Simulation summary

(11̄02) face of alpha-phase Al₂O₃, hydroxylated to 4.1 terminally bound and 4.1 bridge-bonded OH per nm², surface O atom (bonded to 2 H and Al; accepting an H bond from O, donating an H bond to S; 0.1 Å above the adsorbate-free surface's top heavy atom) beside reacted EtSH (split into C2H5S (on Al) and H (on O)), adsorbed at an areal density of 0.82/nm² / r²SCAN+rVV10 (remark: other products may be lower) / O-H bond length (min) 0.96 Å / d_max(O–H) 1.07 Å / bond distance R(O–Al) 1.89 Å / H···A hydrogen-bond length (accepted from O) 2.18 Å / H···S distance of the donated hydrogen bond 1.82 Å